Simulation summary

compound  space group  method  remark  mixing enthalpy with respect to R3c ZnGeO$_3$ and R3c ZnSiO$_3$ [meV atom⁻¹]
Zn$_4$Si$_3$GeO$_{12}$  R3  LC-ωPBE  doubtful: it includes the strain energy of another functional's geometry  5.584